{"compound": "clean Ru(0001) surface", "system": "reaction Ru(EtCp)2 → C14H17Ru* + H* (by C-H scission; Ru(EtCp)2 = bis(ethylcyclopentadienyl)ruthenium) at a full inhibitor layer of (tert-butyl)(dimethylamino)dimethylsilane (bound by SiMe2(tBu)(NMe2) → SiC8H20N* + ½ H2; 1.9 per nm²), 1.57 nm² surface unit cell", "method": "rev-vdW-DF2//r²SCAN+rVV10", "remark": "not checked against measurements; an unconfirmed saddle; the inhibitors move aside, over an unknown barrier", "ΔE‡ relative to the separated reactants [eV]": 1.49, "transition-state energy relative to the adsorbed state [eV]": 2.24, "ΔE‡ shift of the TS level by the inhibitor (inhibited − uninhibited, best site on each) [eV]": 3.32}
{"compound": "amorphous SiO2 surface bearing 4.1 OH groups per nm²", "system": "MoO2Cl2 adsorbed on a full inhibitor layer of phenylphosphonic acid (bound by PhPO3H2 + OH* → PC6H6O3* + H2O; 3.4 per nm²), 1.45 nm² surface unit cell", "method": "HSE06-D3(BJ)//r²SCAN+rVV10", "remark": "not checked against measurements; one patch of a glass that a learned potential made; the slab has a lower form", "molecular ΔE_ads (negative for binding) [eV]": -1.22}
{"compound": "clean Cu(111) surface", "system": "reaction Ru(EtCp)2 → C14H17Ru* + H* (by C-H scission; Ru(EtCp)2 = bis(ethylcyclopentadienyl)ruthenium) at a full inhibitor layer of butyltrihydroxysilane (bound by Si(nBu)(OH)3 → SiC4H11O3* + ½ H2; 5.4 per nm²), less one molecule per cell,, 1.48 nm² surface unit cell", "method": "rev-vdW-DF2//r²SCAN+rVV10", "remark": "not checked against measurements; the inhibitors move aside, over an unknown barrier; the reference layer relaxed to a lower form", "adsorbed-product state energy with respect to the isolated reactants [eV]": 2.51}
{"compound": "bare TaN(100) (cubic, distorted)", "system": "MoO2Cl2 adsorbed on a full inhibitor layer of bis(dimethylamino)dimethylsilane (bound by SiMe2(NMe2)2 → SiC4H12N* + C2H6N*; 1.3 per nm²), 1.54 nm² surface unit cell", "method": "transition-state theory on optB88-vdW//r²SCAN+rVV10", "remark": "not checked against measurements; its electronic state is in doubt; the ideal slab's distortion is peculiar to this cell; with estimated vibrations", "Ea(molecular desorption, 400 °C) in the Arrhenius rate law [eV]": 4.73, "log10 of the rate constant for non-dissociative desorption in s⁻¹ at 250 °C": -25.9, "log10 of the rate constant for non-dissociative desorption in s⁻¹ at 400 °C": -15.7, "log10 of the rate constant for non-dissociative desorption in s⁻¹ at 550 °C": -9.2}
{"compound": "amorphous HfO2 surface bearing 6.7 OH groups per nm²", "system": "reaction O-H* + GaCl3 → O-GaCl2* + HCl at a full inhibitor layer of aniline (bound by aniline + OH* → C6H6N* + H2O; 4.2 per nm²), 1.19 nm² surface unit cell", "method": "rev-vdW-DF2//r²SCAN+rVV10", "remark": "not checked against measurements; one patch of a glass that a learned potential made", "ΔE‡ relative to the separated reactants [eV]": 0.66, "transition-state energy relative to the adsorbed state [eV]": 1.62, "ΔE‡ shift of the TS level by the inhibitor (inhibited − uninhibited, best site on each) [eV]": 1.57, "adsorbed-product state energy with respect to the isolated reactants [eV]": 0.61, "reaction energy from the separated reactants to the separated products [eV]": -0.03}
{"compound": "clean W(110) surface", "system": "reaction Hf(NMe2)4 → C8H23HfN4* + H* (by C-H scission; Hf(NMe2)4 = tetrakis(dimethylamido)hafnium) at a full inhibitor layer of FC6H4NH2 (bound by FC6H4NH2 → C6H5NF* + ½ H2; 2.7 per nm²), less one molecule per cell,, 1.48 nm² slab cell, gas phase at 10 Pa", "method": "transition-state theory on rev-vdW-DF2//r²SCAN+rVV10", "remark": "not checked against measurements; assumes that the H is carried off; with estimated vibrations", "lg(r_net / s⁻¹) per site, competing pathways excluded, T = 150 °C": 2.4, "lg(r_net / s⁻¹) per site, competing pathways excluded, T = 250 °C": 0.6, "lg(r_net / s⁻¹) per site, competing pathways excluded, T = 350 °C": -0.5}
{"compound": "clean (100)-oriented TiN surface", "system": "reaction MoO2Br2 → MoO2Br* + Br* at a full inhibitor layer of butanethiol (bound by BuSH → C4H9S* + ½ H2; 5.6 per nm²), 1.78 nm² slab cell, gas phase at 10 Pa", "method": "transition-state theory on r²SCAN+rVV10", "remark": "not checked against measurements; from a constrained structure, not a true saddle; other bonds change too; the inhibitors move aside, over an unknown barrier; the reference layer relaxed to a lower form; the top is only an upper limit; the top may be a constrained point on the way into the layer; with estimated vibrations", "log10 of the attempt frequency for reaction from the adsorbed state in s⁻¹ at 400 °C": 11.5, "log10 of the surface reaction rate constant relative to the adsorbed state, k in s⁻¹, T = 400 °C": 3.5, "log10 of the backward rate constant (s⁻¹) at 400 °C": -3.0, "log10 of the reactive sticking coefficient at 400 °C": -11.5}
{"compound": "bare Co(0001)", "system": "reaction [C4H9O3P]H* + MoCl5 → [C4H9O3P]MoCl4* + HCl at a full inhibitor layer of butylphosphonic acid (bound by BuPO3H2 → PC4H10O3* + ½ H2; 5.4 per nm²), 1.47 nm² cell", "method": "rev-vdW-DF2//r²SCAN+rVV10", "remark": "not checked against measurements; from a constrained structure, not a true saddle", "ΔE‡ relative to the separated reactants [eV]": 4.46}